Calculated properties

We ran HSE06 on an O vacancy with added S near the interface of SiO2 on the polar faces of 4H-SiC (0.7 Å into the amorphous SiO2 from interface 2, the C face, (000-1), of 4H-SiC against SiO2) (remark: one site in one model) and found that its total spin moment in charge state 0 is 0.00 μ_B, its distance from the S atom to its nearest bonded neighbor, C, in the 0 charge state is 1.814 angstrom and its intrinsic atomic orbital charge, S atom, q = 0 is -0.13 e.